Calculated properties

According to r2SCAN+rVV10//rev-vdW-DF2, the elementary step CHCHCCH* + O* → CHCCHC* + OH* on Ru(101̄1) (remark: not checked against measurements) has a reaction energy (each species adsorbed separately) of 0.22 eV.
At the rev-vdW-DF2 level, the elementary step N₂* → 2N* on the Mo(321) surface (remark: not checked against measurements) shows a reaction energy (each species adsorbed separately) of -1.49 eV.